{"compound": "isolated slab of 10 cation layers cleaved from bulk rutile GeO2 (P42/mnm) along the (101) plane", "system": "zero adsorbate coverage", "method": "r2SCAN+rVV10", "remark": "not checked against measurements", "surface stress along the cell's 4.40 Å edge (positive if tensile) [N/m]": 0.52, "surface stress perpendicular to the cell's 4.40 Å edge (positive if tensile) [N/m]": 1.79, "magnitude of the shear surface stress along the cell's 4.40 Å edge [N/m]": 0.03}